Calculated properties

DFT (r2SCAN) gives Ca2VO4Cl in Pbcm (at 300 K) a lattice thermal conductivity κ_L in the a direction of 1.6 W m-1 K-1, a lattice thermal conductivity along the b axis of 2.8 W m-1 K-1 and a κ_lat (c axis) of 1.8 W m-1 K-1.
DFT (r2SCAN) gives ScTeO3F in #52 (at 300 K) a lattice thermal conductivity κ_L in the a direction of 2.6 W m-1 K-1, a lattice thermal conductivity along the b axis of 2.0 W m-1 K-1 and a κ_lat (c axis) of 2.7 W m-1 K-1.
DFT (r2SCAN) predicts that tau-MnAl in P4/mmm (at 600 K) (remark: metallic, and in good metals electrons carry most of the heat; by PBEsol, their part is 52 W/(m K) at 300 K; the lattice part leaves out scattering by electrons, so may be too high) has a phonon thermal conductivity (κ_ph) of 12 W m-1 K-1, a κ_L (isotopically pure) of 12 W m-1 K-1, a phonon thermal conductivity for a grain size of 100 nm of 10 W m-1 K-1, a lattice component of thermal diffusivity of 4.2 mm²/s, a C_V of 2.90 MJ/(m³ K) and a heat-capacity-weighted anharmonic linewidth (% of frequency) of 1.4.
r2SCAN+rVV10 predicts that Rb3NaTh2S6 in C2/m (at 300 K) has a lattice thermal conductivity κ_L in the a direction of 1.7 W m-1 K-1, a lattice thermal conductivity along the b axis of 1.5 W m-1 K-1 and a κ_lat (c axis) of 1.7 W m-1 K-1.
r2SCAN+rVV10 predicts that ScBiTe3 in #160 (at 300 K) has a phonon thermal conductivity (κ_ph) of 2.3 W m-1 K-1, a κ_L (isotopically pure) of 2.4 W m-1 K-1, a phonon thermal conductivity for a grain size of 100 nm of 1.5 W m-1 K-1, a lattice component of thermal diffusivity of 1.9 mm²/s, a C_V of 1.25 MJ/(m³ K) and a heat-capacity-weighted anharmonic linewidth (% of frequency) of 1.8.
DFT (r2SCAN) predicts that Al23V4 in #194 (at 300 K) (remark: metallic, and in good metals electrons carry most of the heat; the lattice part leaves out scattering by electrons, so may be too high) has a lattice thermal conductivity κ_L in the a direction of 3.9 W m-1 K-1, a lattice thermal conductivity along the b axis of 3.9 W m-1 K-1 and a κ_lat (c axis) of 3.7 W m-1 K-1.
DFT (r2SCAN) predicts that tristrontium tungstate in #148 (at 600 K) has a phonon thermal conductivity (κ_ph) of 2.8 W m-1 K-1, a κ_L (isotopically pure) of 2.8 W m-1 K-1, a phonon thermal conductivity for a grain size of 100 nm of 2.1 W m-1 K-1, a lattice component of thermal diffusivity of 1.1 mm²/s, a C_V of 2.44 MJ/(m³ K) and a heat-capacity-weighted anharmonic linewidth (% of frequency) of 5.2.
r2SCAN+rVV10 predicts that α-gallium(II) telluride (at 600 K) has a phonon thermal conductivity (κ_ph) of 2.5 W m-1 K-1, a κ_L (isotopically pure) of 2.5 W m-1 K-1, a phonon thermal conductivity for a grain size of 100 nm of 1.7 W m-1 K-1, a lattice component of thermal diffusivity of 1.9 mm²/s, a C_V of 1.35 MJ/(m³ K) and a heat-capacity-weighted anharmonic linewidth (% of frequency) of 2.0.
r2SCAN+U predicts that HfCoF6 in #148 (at 300 K) has a lattice thermal conductivity κ_L in the a direction of 3.0 W m-1 K-1, a lattice thermal conductivity along the b axis of 3.0 W m-1 K-1 and a κ_lat (c axis) of 3.9 W m-1 K-1.
DFT (r2SCAN) predicts that Ca2Ge3O8 in #12 (at 300 K) has a lattice thermal conductivity κ_L in the a direction of 7.4 W m-1 K-1, a lattice thermal conductivity along the b axis of 6.1 W m-1 K-1 and a κ_lat (c axis) of 10 W m-1 K-1.
DFT (r2SCAN) predicts that TmNbO4 in C2/c (at 300 K) has a lattice thermal conductivity κ_L in the a direction of 5.7 W m-1 K-1, a lattice thermal conductivity along the b axis of 4.2 W m-1 K-1 and a κ_lat (c axis) of 5.5 W m-1 K-1.
r2SCAN+rVV10 predicts that Gd2BaTe4 in #62 (at 600 K) has a lattice thermal conductivity κ_L in the a direction of 0.54 W m-1 K-1, a lattice thermal conductivity along the b axis of 1.2 W m-1 K-1 and a κ_lat (c axis) of 0.68 W m-1 K-1.
r2SCAN+U predicts that WCoO3F2 in #63 (at 300 K) has a phonon thermal conductivity (κ_ph) of 2.3 W m-1 K-1, a κ_L (isotopically pure) of 2.3 W m-1 K-1, a phonon thermal conductivity for a grain size of 100 nm of 2.1 W m-1 K-1, a lattice component of thermal diffusivity of 0.89 mm²/s, a C_V of 2.56 MJ/(m³ K) and a heat-capacity-weighted anharmonic linewidth (% of frequency) of 7.5.
DFT (r2SCAN) predicts that lanthanum orthovanadate in #14 (at 300 K) has a phonon thermal conductivity (κ_ph) of 2.3 W m-1 K-1, a κ_L (isotopically pure) of 2.3 W m-1 K-1, a phonon thermal conductivity for a grain size of 100 nm of 1.9 W m-1 K-1, a lattice component of thermal diffusivity of 1.0 mm²/s, a C_V of 2.24 MJ/(m³ K) and a heat-capacity-weighted anharmonic linewidth (% of frequency) of 3.0.
DFT (r2SCAN) gives zinc borate phosphate in #8 (at 600 K) a lattice thermal conductivity κ_L in the a direction of 1.2 W m-1 K-1, a lattice thermal conductivity along the b axis of 1.1 W m-1 K-1 and a κ_lat (c axis) of 1.4 W m-1 K-1.
DFT (r2SCAN) gives Al2MnSe3S in #1 (at 300 K) a lattice thermal conductivity κ_L in the a direction of 6.4 W m-1 K-1, a lattice thermal conductivity along the b axis of 6.9 W m-1 K-1 and a κ_lat (c axis) of 8.4 W m-1 K-1.
DFT (r2SCAN) predicts that grossite CA2 (at 600 K) has a phonon thermal conductivity (κ_ph) of 3.8 W m-1 K-1, a κ_L (isotopically pure) of 3.8 W m-1 K-1, a phonon thermal conductivity for a grain size of 100 nm of 3.2 W m-1 K-1, a lattice component of thermal diffusivity of 1.3 mm²/s, a C_V of 2.97 MJ/(m³ K) and a heat-capacity-weighted anharmonic linewidth (% of frequency) of 4.3.
DFT (r2SCAN) gives Sr2TeF2 in #139 (at 300 K) a lattice thermal conductivity κ_L in the a direction of 4.5 W m-1 K-1, a lattice thermal conductivity along the b axis of 4.5 W m-1 K-1 and a κ_lat (c axis) of 2.9 W m-1 K-1.
DFT (r2SCAN) predicts that Y6Sr2BaO12 in #174 (at 300 K) has a phonon thermal conductivity (κ_ph) of 3.0 W m-1 K-1, a κ_L (isotopically pure) of 3.0 W m-1 K-1, a phonon thermal conductivity for a grain size of 100 nm of 2.4 W m-1 K-1, a lattice component of thermal diffusivity of 1.3 mm²/s, a C_V of 2.32 MJ/(m³ K) and a heat-capacity-weighted anharmonic linewidth (% of frequency) of 3.5.
DFT (r2SCAN) gives TiGe2O6 in C2/c (at 600 K) a lattice thermal conductivity κ_L in the a direction of 1.6 W m-1 K-1, a lattice thermal conductivity along the b axis of 1.6 W m-1 K-1 and a κ_lat (c axis) of 2.4 W m-1 K-1.
DFT (r2SCAN) gives GaScTeO6 in #163 (at 300 K) a lattice thermal conductivity κ_L in the a direction of 12 W m-1 K-1, a lattice thermal conductivity along the b axis of 12 W m-1 K-1 and a κ_lat (c axis) of 9.6 W m-1 K-1.
DFT (r2SCAN) gives Sr2GaTaO6 in C2/m (at 600 K) a lattice thermal conductivity κ_L in the a direction of 2.6 W m-1 K-1, a lattice thermal conductivity along the b axis of 2.6 W m-1 K-1 and a κ_lat (c axis) of 2.8 W m-1 K-1.
r2SCAN+rVV10 predicts that ScYBa3S6 in #167 (at 600 K) has a phonon thermal conductivity (κ_ph) of 1.2 W m-1 K-1, a κ_L (isotopically pure) of 1.2 W m-1 K-1, a phonon thermal conductivity for a grain size of 100 nm of 1.0 W m-1 K-1, a lattice component of thermal diffusivity of 0.80 mm²/s, a C_V of 1.54 MJ/(m³ K) and a heat-capacity-weighted anharmonic linewidth (% of frequency) of 4.5.
DFT (r2SCAN) gives Zn2AgBO4 in #121 (at 300 K) a lattice thermal conductivity κ_L in the a direction of 7.3 W m-1 K-1, a lattice thermal conductivity along the b axis of 7.3 W m-1 K-1 and a κ_lat (c axis) of 5.3 W m-1 K-1.
DFT (r2SCAN) gives Mn2Ba2As2O in #12 (at 300 K) a lattice thermal conductivity κ_L in the a direction of 4.2 W m-1 K-1, a lattice thermal conductivity along the b axis of 3.7 W m-1 K-1 and a κ_lat (c axis) of 3.0 W m-1 K-1.
r2SCAN+U gives MgMnInO4 in P4122 (at 300 K) a lattice thermal conductivity κ_L in the a direction of 15 W m-1 K-1, a lattice thermal conductivity along the b axis of 15 W m-1 K-1 and a κ_lat (c axis) of 13 W m-1 K-1.
r2SCAN+U gives NiBiSbO6 in #102 (at 600 K) a phonon thermal conductivity (κ_ph) of 6.9 W m-1 K-1, a κ_L (isotopically pure) of 6.9 W m-1 K-1, a phonon thermal conductivity for a grain size of 100 nm of 4.9 W m-1 K-1, a lattice component of thermal diffusivity of 2.2 mm²/s, a C_V of 3.22 MJ/(m³ K) and a heat-capacity-weighted anharmonic linewidth (% of frequency) of 2.4.
r2SCAN+rVV10 gives SnMnTl2Te4 in #121 (at 300 K) a lattice thermal conductivity κ_L in the a direction of 0.28 W m-1 K-1, a lattice thermal conductivity along the b axis of 0.28 W m-1 K-1 and a κ_lat (c axis) of 0.66 W m-1 K-1.
r2SCAN+rVV10 predicts that Bi2Zn2Ba2O in #194 (at 300 K) has a lattice thermal conductivity κ_L in the a direction of 2.8 W m-1 K-1, a lattice thermal conductivity along the b axis of 2.8 W m-1 K-1 and a κ_lat (c axis) of 2.3 W m-1 K-1.
r2SCAN+U predicts that MnSbO4 in #65 (at 300 K) has a phonon thermal conductivity (κ_ph) of 38 W m-1 K-1, a κ_L (isotopically pure) of 38 W m-1 K-1, a phonon thermal conductivity for a grain size of 100 nm of 21 W m-1 K-1, a lattice component of thermal diffusivity of 14 mm²/s, a C_V of 2.64 MJ/(m³ K) and a heat-capacity-weighted anharmonic linewidth (% of frequency) of 0.77.
r2SCAN+rVV10 gives CdCaSrP2 in #36 (at 300 K) a phonon thermal conductivity (κ_ph) of 2.7 W m-1 K-1, a κ_L (isotopically pure) of 2.7 W m-1 K-1, a phonon thermal conductivity for a grain size of 100 nm of 1.8 W m-1 K-1, a lattice component of thermal diffusivity of 1.7 mm²/s, a C_V of 1.57 MJ/(m³ K) and a heat-capacity-weighted anharmonic linewidth (% of frequency) of 2.1.
DFT (r2SCAN) predicts that Ca6MnN5 in P63/mcm (at 300 K) has a lattice thermal conductivity κ_L in the a direction of 4.8 W m-1 K-1, a lattice thermal conductivity along the b axis of 4.8 W m-1 K-1 and a κ_lat (c axis) of 5.8 W m-1 K-1.